Calculated properties

Crystal & Symmetry & System & Functional & Result \\
\hline
Y4PtSe2S & P2/m & neutral S-site vacancy, 32-atom supercell, referenced to the pure elements & DFT (PBEsol) & defect formation enthalpy ΔHf 4.63 eV \\
YTlGeBr6 & P312 & neutral interstitial Tl, 27 atoms per supercell & MGGAC & total spin moment per cell 0.996 Bohr magnetons; maximum site-projected spin moment 0.145 Bohr magnetons \\